| crystal | case | functional | remark | result |
|---|---|---|---|---|
| clean Si(111)-2×2 with adatoms | band of the symmetric Sn-H stretch of SnH3 bonded to Si (one mode per cell) at the reacting site after the step SnH4(g) → SnH3* + H* (at an adatom and the nearest rest atom (bare Si and bare Si)), 1.5 nm² cell | rev-vdW-DF2 | the product may have lower forms | mean bond length ⟨r⟩ of the stretching bonds 1.727 Å |
| (101)-oriented alpha-cristobalite SiO2 with 4.9 Q3 Si-OH surface sites per nm² | band of the Si-O stretch of OH bonded to Si (mixed with the bend of OH bonded to Si; motion of the slab's own bonds; one mode per cell) at the reacting site before the step Hf-O-H* + SiH3(NiPr2) → Hf-O-SiH3* + HNiPr2 (earlier: HfCl4 binds at O-H and loses Cl as HCl, then H2O replaces the grafted group's Cl with OH, releasing HCl (three times)), in-plane cell area of 1.6 nm² | rev-vdW-DF2 | - | mean bond length ⟨r⟩ of the stretching bonds 1.628 Å |
| β-Si3N4(0001) with 6.0 NH2/nm² and 6.0 NH/nm² | band of the N-H stretch of weakly hydrogen-bonded NH bonded to two Si (2 modes per cell) at the reacting site before the step N-H* + SiH2I2 → N-SiH2I* + HI, in-plane cell area of 1.5 nm² | r²SCAN+rVV10 | - | mean bond length ⟨r⟩ of the stretching bonds 1.021 Å; longitudinal Cartesian force constant between the bonded atoms 38.1 eV/Å²; hydrogen-to-nitrogen distance in the hydrogen bond 2.24 Å |